Simulation summary

rev-vdW-DF2 predicts that AbC AcB-stacked antiparallel bilayer PtS$_2$ (sites lettered from the bottom, anions in capitals) (remark: not checked against measurements) has a potential step (top vacuum minus bottom vacuum) of 105.3 mV, a rigid-layer shear (C) mode frequency of 20.3 cm^-1, an interlayer breathing mode of rigid layers of 30.5 cm^-1 and an atom-averaged electrostatic potential of the upper layer minus that of the lower layer of 97.5 mV.